DFT results

| compound | space group | method | remark | energy of mixing from MgNi6As4 and MgNi6P4 in the P-6m2 structure [meV/atom] |
|---|---|---|---|---|
| orthorhombic MgNi6As2P2 | Amm2 | r2SCAN-L | doubtful: it includes the strain energy of another functional's geometry | -5.463 |